First-principles data

At the DFT-r2SCAN level, Li3TcO4 [Pmmn] shows a hole mass (along c) of 9.3 m_e, a hole mass (along a) of 17 m_e and a hole mass (along b) of 23 m_e.
At the DFT-r2SCAN level, Sr2CaWO6 [No. 87] shows a hole mass (in the ab plane) of 3.5 m_e and a hole mass (along c) of 16 m_e.
According to r2SCAN+U, NiTa2Te2O10 [P-1] has a hole mass (at 8° from a) of 4.1 m_e and a hole mass (at 8° from the normal to the ac plane) of 11 m_e.
At the DFT-r2SCAN level, KLaTi2O6 [No. 15] shows a hole mass (at 20° from [101]) of 5.2 m_e, a hole mass (along b) of 5.9 m_e and a hole mass (at 11° from [10−1]) of 6.2 m_e.